Simulation summary

With r2SCAN+rVV10, we obtain for C₂H₃MnN₉O (P2₁/c, #14) a maximum local spin magnetic moment μ_spin within a sphere of 4.20 μ_B, a mean spin-splitting energy over the uppermost 1 eV of the occupied bands of 0.011 eV, a mean spin splitting ⟨ΔEs⟩ of the empty bands (lowest 1 eV) of 0.014 eV and an energy of the most stable non-altermagnetic spin configuration with respect to the most stable altermagnetic one of 1.0 meV per magnetic atom. Calculations on CsGaBr₃ (P2₁/c, #14) with r2SCAN+rVV10 yield an n-type DOS effective mass of 3.7 m_0, an effective density of states in the conduction band at 300 K of 1.8e+20 per cm³, an energy separation to the next conduction band of 0.00 eV, a mh of 4.4 m_0, a valence band DOS mass of 9.7 m_0 and a NV (300 K) of 7.5e+20 per cm³. With HSE06, we obtain for CH3ClN4O4 (P21/c) a calculated min. direct gap of 6.27 eV and a calculated electronic band gap Eg with SOC included of 6.23 eV. With r2SCAN, we obtain for Sr₂CaZn₉ (R-3m, #166) an average Bader charge of Sr of 1.24 e, an average Bader charge of Ca of 1.37 e and an average Bader charge of Zn of -0.43 e. With r2SCAN+rVV10, we obtain for NbW₃Te₆Se₂ (Pmm2, #25) a calculated electronic band gap Eg with SOC included of 0.00 eV. With r2SCAN+rVV10, we obtain for LaNpTe₆ (Amm2, #38) a density of states at the Fermi energy including spin-orbit interaction of 0.48 per eV per atom. Calculations on ordered Zr₀.₅Ti₀.₅Cr₂ (F-43m, #216) with r2SCAN yield a volume-specific absorption cross-section σ_abs/V of a small sphere in H₂O (400–700 nm) of 11 μm²/μm³ and a volume-specific absorption cross-section σ_abs/V of a small sphere in H₂O (700–1350 nm) of 3.2 μm²/μm³. Calculations on Cs₂Na₂ZnAs₂ (R-3m, #166) with r2SCAN+rVV10 yield a first-neighbor distance r(Zn–As) of 2.27 Å, a first-neighbor distance r(Na–As) of 3.21 Å and a first-neighbor distance r(Cs–As) of 3.48 Å. With r2SCAN+U shifted to the HSE06 gap, we obtain for BiMnO₃ (P2₁/c, #14) a n(589 nm) at 33° from c of 2.87, a refractive index for 589 nm light polarised parallel to the b-axis of 2.98 and an index of refraction at 589 nm along a principal axis tilted 54° from a of 3.13. With r2SCAN, we obtain for Sc2Ni2Sn (Cmmm) an unscreened free-carrier plasma energy ħω_p of 4.79 eV, a lowest of the three principal unscreened plasma energies of 3.05 eV, a lowest plasmon energy of 14.04 eV, a quasi-static Q_LSPR (−ε1/ε2) at 633 nm of 0.04, an αs (opaque sample) of 42 % and a visible light transmittance of a 10 nm film of 30 %. Calculations on YScAu2 (P4/mmm) with r2SCAN yield a real relative permittivity (n² − k²) at 633 nm of -4.1 and an imaginary part of the dielectric constant at a wavelength of 633 nm of 7.9. Calculations on CaPdAl₂ (Cmcm, #63) with r2SCAN (remark: metallic, and in good metals electrons carry most of the heat) yield a K/G of 1.56, a vl of 5.18 km s⁻¹, a transverse sound velocity of 3.04 km s⁻¹, an average sound velocity of 3.37 km s⁻¹, a Debye temperature of 370 K and a theoretical minimum κL of 0.85 W/(m·K). Calculations on La₂AgIrO₆ (R-3, #148) with r2SCAN shifted to the HSE06 gap yield a long-wavelength refractive index of 2.90, an electronic contribution to the dielectric constant of 8.42, a real refractive index (589 nm) of 2.18, a Δn (long-wavelength limit) of 0.161, a birefringence at 589 nm of 0.283 and a photon energy at which the direct absorption coefficient reaches 1 μm⁻¹ of 1.34 eV. Calculations on Chevrel-phase TbMo₆S₈ with r2SCAN yield a spectral reflectance R(λ) at 450 nm of 40 %, a spectral reflectance R(λ) at 550 nm of 46 %, a spectral reflectance R(λ) at 633 nm of 46 % and a spectral reflectance R(λ) at 650 nm of 45 %. With r2SCAN, we obtain for Sc₃MgC (Pm-3m, #221) a plasma frequency of 2.04 eV, a r.m.s. Fermi speed of 2.70 ×10⁵ m/s, an interconnect figure of merit ρλ of 35.2 ×10⁻¹⁶ Ω m² and a charge-current spin polarization Pj of -90 %. With r2SCAN+rVV10, we obtain for Li₂ZrCl₆ (R-3, #148) a me* (∥ ab) of 3.6 m_0 and a me* along c of 25 m_0.